InYAl2N4 [P3m1], -3% (0001) biaxial strain
functional: PBEsol
remark: doubtful
static dielectric constant: 11.6

CsCdAs3O6 [R3]
functional: PBEsol
static dielectric constant: 8.7

NaSb3O4Br2 [Amm2]
functional: PBEsol
static dielectric constant: 32.4

rhombohedral barium metatitanate
functional: r²SCAN
remark: doubtful: two programs disagree under PBEsol
static dielectric constant: 38.6
measured: static permittivity = 500 (trigonal, 173 to 203 K, approximate, below 1e8 Hz)

LiBi4Sb3O14 [C2/c]
functional: PBEsol
static dielectric constant: 29.6

Li3VTe4 [P-43m]
functional: PBEsol
remark: doubtful
static dielectric constant: 5.8

rhombohedral double perovskite Ba2BiTaO6, pressure: 12 GPa
functional: PBEsol
static dielectric constant: 42.7

Li4NCl [R-3m], (10-10)-plane biaxial strain: +3%, cell clamped out of plane
functional: PBEsol
static dielectric constant: 10.7